Simulation summary

According to r2SCAN, Cl_i in ζ-Ti4N3 has a binding energy of one added Cl atom of -1.22 eV, a volume that one added Cl atom takes up of 14.2 Å³ and a change of the cell's net moment with one Cl atom added of 0.00 μB.

According to r2SCAN, Cl_i in Zr2AlC MAX phase (remark: with one Al atom pushed out of its site, with the framework broken) has a binding energy of one added Cl atom of 2.32 eV.

According to r2SCAN, interstitial Cl in Zr3Ta3N (Fd-3m) (remark: with one N atom pushed out of its site, with the framework broken) has a binding energy of one added Cl atom of 1.15 eV.

At the revTPSS level, Cl_i in tetragonal Cu8Si (I4/mmm) shows a binding energy of one added Cl atom of -4.32 eV, a volume that one added Cl atom takes up of 28.1 Å³ and a change of the cell's net moment with one Cl atom added of 0.00 μB.

According to r2SCAN, Cl_i in cubic Fe21Al2B6 (Fm-3m) has a binding energy of one added Cl atom of -3.23 eV, a volume that one added Cl atom takes up of 15.2 Å³ and a change of the cell's net moment with one Cl atom added of 1.35 μB.

According to r2SCAN, interstitial Cl in FeAl6 (Cmcm) has a binding energy of one added Cl atom of -1.95 eV, a volume that one added Cl atom takes up of 21.9 Å³ and a change of the cell's net moment with one Cl atom added of 0.00 μB.

At the r2SCAN level, Cl_i in hexagonal GdInO3 (P63cm) (remark: with the framework broken) shows a binding energy of one added Cl atom of -3.16 eV.

At the r2SCAN level, Cl_i in C49 TiSi2 (Cmcm) (remark: with the framework broken) shows a binding energy of one added Cl atom of -5.57 eV.